{"formula": "CaPdOS", "sg": "Pmmm, no. 47", "xc": "MACE-MPA-0 (machine-learned potential)", "remark": "without LO-TO splitting", "highest Γ-point phonon frequency [cm^-1]": 427}
{"formula": "CaAl2SnO6", "sg": "R-3, no. 148", "case": "under 3 GPa", "xc": "DFT-PBEsol", "remark": "without LO-TO splitting", "highest Γ-point phonon frequency [cm^-1]": 645}
{"formula": "TiSiC2", "sg": "R3m, no. 160", "xc": "PET-OMat-S (machine-learned potential)", "remark": "without LO-TO splitting", "highest Γ-point phonon frequency [cm^-1]": 734}
{"formula": "MgTe", "sg": "Fm-3m, no. 225", "xc": "DFT-PBEsol", "remark": "without LO-TO splitting", "highest Γ-point phonon frequency [cm^-1]": 157, "experimental value": "MgTe (phase not stated): zone-centre TO phonon 235 cm⁻¹ (300 K, Raman spectroscopy)"}